Computed values

HSEsol predicts that an Ir₂Nb₂Mg(100) slab (#127) (thickness t = 7.6 Å) (remark: doubtful: it includes the strain energy of another functional's geometry) has a γ_surf of 2.87 J m⁻².